## low-cristobalite SiO2(101) (single-silanol coverage: 4.9 nm⁻²), band of the bend of OH bonded to Si (mixed with the motion of the slab's own bonds; one mode per cell) at the reacting site before the step O-HfCl3* + H → O-HfCl2* + HCl (earlier: HfCl4 binds at O-H and loses Cl as HCl), supercell cross-section 1.6 nm²
r²SCAN+rVV10 results
remark: less sure, as it couples to atoms that were held
share of the named motion in the band: 59 %

## OH-terminated α-Al2O3(0001) with 15.3 bridging OH nm⁻², band of the bend of OH bonded to two Al (mixed with the rock of CH3 bonded to Si; the 3rd highest in wavenumber of 3 such; 3 modes per cell) at the reacting site before the step O-SiMe3* + AlMe3 → O-AlMe2* + SiMe4 (earlier: SiMe3(NMe2) binds at O-H and loses NMe2 as HNMe2), supercell cross-section 1.4 nm²
r²SCAN+rVV10 results
share of the named motion in the band: 54 %